{"compound": "bare Ge(100), with buckled dimers (p(2×2))", "system": "N atom (bonded to H and 2 C, and to Ge of the surface) of intact adsorbed HNMe2, coverage 0.78 per nm²", "method": "HSE06 ΔSCF on r²SCAN+rVV10 geometries", "remark": "not checked against measurements", "ΔBE(N 1s) relative to N bonded to H and 2 C in gas-phase HNMe2 [eV]": 0.83}
{"compound": "low-cristobalite SiO2(101) carrying 4.9 single (Q³) SiOH groups per 100 Å²", "system": "reaction O-SiHCl2* + H2O → O-SiCl2(OH)* + H2 (co-reactant's ligand exchange; following O-H* + SiHCl3 → O-SiHCl2* + HCl; the grafted Si is bonded to one O of the surface), simulation cell of area 1.63 nm²", "method": "HSE06-D3(BJ)//r²SCAN+rVV10", "slab LUMO energy relative to vacuum after the reaction step (any gaseous product removed) [eV]": -1.58}
{"compound": "gas-phase protolysis of Si(CH3)3(N(CH3)2) with HBr to SiBr(CH3)2(N(CH3)2) + CH4", "method": "ωB97X-D3(BJ)", "reacting Si-C bond length in reactant 1 [Å]": 1.87, "Mayer bond order of the reacting Si-C bond in the first reactant": 1.13, "Hirshfeld stockholder charge of the first reactant's silicon atom [e]": 0.41, "separation between the H and Br atoms of the second reactant's reacting bond [Å]": 1.42, "second-reactant Mayer bond order for the H–Br bond that undergoes reaction": 0.99}
{"compound": "TaSi2", "space_group": "P6222, hexagonal", "system": "indium diffusion by exchange with a vacancy, substituting for Si, as a complex with a vacant Si site", "method": "RPBE on r²SCAN geometries", "remark": "not checked against measurements", "Eb(solute–vacancy), with Eb > 0 for attraction [eV]": 0.25}
{"compound": "baddeleyite-type HfO2", "system": "tungsten at an interstitial site, net spin moment: 0 μB for charge +2, 1 μB for charge +1", "method": "r2SCAN meta-GGA", "remark": "other motions may carry the capture; the carrier changes its orbital on the way; the host also self-traps holes; such barriers missed their lab check, and real ones can be far lower", "Marcus barrier height for hole trapping at the defect with charge +1 [eV]": 0.66}
{"compound": "amorphous Al2O3 on an amorphous InGaZnO4 substrate", "system": "O atom (bonded to 2 Al at 1.70 to 1.77 Å with an angle of 133°; 2.2 Å from the defect's centre; 2.2 Å into the amorphous Al2O3 from the interface) at an O vacancy (charge 0; 0.4 Å into the amorphous Al2O3 from the interface) in a stack", "method": "HSE06 ΔSCF", "remark": "atoms' shifts narrowly missed their lab check; one small model of the interface; includes a wider rearrangement of the stack; not converged with the cell's size", "O 1s CLS vs. mean BE inside defect-free a-Al2O3 [eV]": -1.02}
{"compound": "C on Si's site near the interface of SiO2 on the polar faces of 4H-SiC", "system": "2.3 Å into the amorphous SiO2 from interface 2, the C face, (000-1), of 4H-SiC against SiO2, at a site bonded to 4 O", "method": "HISS", "remark": "one site in one model; includes a wider rearrangement of the stack; the same calculation in HSE06 missed its lab check", "+1/0 CTL referenced to the 4H-SiC VBM [eV]": 0.05}
{"compound": "Si", "space_group": "Fd-3m", "system": "Ir on Si's site at the perfect 60° dislocation, Burgers vector 1/2⟨110⟩, line along ⟨110⟩, glide plane (111), core structure: glide set, with a 5/7 ring and its core atoms paired along the line, one defect per 15.4 Å of line", "method": "r2SCAN meta-GGA", "remark": "this method missed its lab check; the clean dislocation would itself be charged", "defect–dislocation binding energy at midgap EF, q = -1 at the core and q = +1 in the bulk, positive for attraction [eV]": 0.97}
{"compound": "one tin atom on an unsupported 1T-phase TiS2 monolayer with one sulfur vacancy on the upper side", "system": "at its most stable site", "method": "r²SCAN+rVV10", "height relative to the layer mid-plane (negative below) [Å]": -3.02, "electrons lost by Sn according to Bader charge analysis [e]": 1.14, "distance of closest approach between Sn and S atoms [Å]": 2.57}
{"compound": "Mo at the coincidence interface of Rh(111) with Si-terminated 3C-SiC(111)", "system": "one solute atom per 0.75 nm², matched at 4:3 surface cells, rotated by 30°, SiC strained by 0.7% and 0.7%", "method": "RPBE", "remark": "the same calculation in r2SCAN missed its lab check; an idealized interface, with no sites tried inside the SiC; the conductor would break within itself first; includes a transfer of charge that parted faces wouldn't have", "ΔW_sep per solute atom (Rice-Wang), solute on the SiC fracture surface, negative for embrittlement [eV]": 2.15}
{"compound": "reaction H3PO4(aq) + Ti(OH)3(OTiF2(OH))(aq) → TiF2(OH)(OP(O)(OH)2)(aq) + Ti(OH)4(aq)", "system": "pure water as a continuum only, non-dissociated solutes at 1 mol/L", "method": "ωB97M-V/SMD//B3LYP-D4", "remark": "checked against only a few measurements", "Gibbs free energy of reaction at 25 °C [kJ/mol]": 12.4, "reaction energy (electronic, no ZPE or thermal corrections) [kJ/mol]": 26.4}
{"compound": "Ru(0001) with one hcp-bound O atom per four top-layer Ru atoms (2×2 periodicity)", "system": "C atom (in C8H20N2Si; bonded to 3 H and C; one of 4 alike) of reacted SiH2(NEt2)2 (split into C8H20N2Si (on O and Ru) and 2 × H (on Ru)), adsorbate coverage of 0.57 per nm²", "method": "RPBE ΔSCF on r²SCAN+rVV10 geometries", "remark": "its lab check passed, but had no case like this; other products may be lower", "C 1s core-level binding energy relative to EF (calibrated against one experimental peak) [eV]": 284.87}
{"compound": "clean W(110) surface", "system": "surface W atom (bonded to 10 W, and to 2 Cl of the adsorbate; 0.1 Å above the adsorbate-free surface's top heavy atom) beside the adsorbed product of the step TiCl2* → TiCl* + Cl* (earlier: TiCl4 dissociates at its bond to Cl, then the fragment gives Cl to the face), adsorbate coverage of 0.88 per nm²", "method": "RPBE ΔSCF on r²SCAN+rVV10 geometries", "remark": "its lab check passed, but had no case like this; the product may have lower forms", "W 4f7/2 core-level binding energy relative to EF (calibrated against one experimental peak) [eV]": 31.37, "W 4f7/2 binding energy shift relative to the substrate peak [eV]": -0.02}
{"compound": "amorphous In-Ga-Zn oxide (In:Ga:Zn = 2:3:1)", "system": "O atom (bonded to 1 In and 2 Ga; 3.91 Å from the defect) at interstitial H (charge -1; as a hydroxyl; nearest metals In at 2.6 Å, Ga at 2.8 Å, In at 2.9 Å, Ga at 3.0 Å and In at 3.1 Å)", "method": "LAK on r²SCAN geometries", "remark": "such values missed their lab check; a learned potential made the glass; metals trap two of the electrons, and in HSE06 such forms are almost never as stable as charge +1; includes a lasting rearrangement of the glass", "nuclear quadrupole coupling constant C_Q of ¹⁷O [MHz]": 3.86}
{"compound": "surface reaction CH3OH(ads) → CH3(ads) + OH(ads) on CO-covered Rh(211) (9.4 CO per nm²)", "system": "A = 1.07 nm²", "method": "harmonic transition-state theory on RPBE//rev-vdW-DF2", "remark": "the layer rearranges into a higher form than its reference, and a lower one may exist", "lg(k_rev/s⁻¹) at 300 °C, site-normalised, unit coverages": -0.8}
{"compound": "wurtzite AlN", "space_group": "P63mc", "system": "Ca on Al's site next to Ca on Al's site, in its lowest form at each charge", "method": "HSE06 hybrid DFT", "remark": "not checked against measurements", "change in defect formation energy at -1.5% volumetric strain under hydrostatic deformation, charge state 0 [meV]": 479, "change in defect formation energy at +1.5% volumetric strain under hydrostatic deformation, charge state 0 [meV]": -472, "ΔE_form (-2% biaxial strain, (001) plane, q = 0) [meV]": 1127, "ΔE_form (+2% biaxial strain, (001) plane, q = 0) [meV]": -1182, "formation energy at -1% strain under [100] uniaxial stress relative to the unstrained crystal, charge state 0, energetically most favourable orientation [meV]": 187, "formation energy at +1% strain under [100] uniaxial stress relative to the unstrained crystal, charge state 0, energetically most favourable orientation [meV]": -222}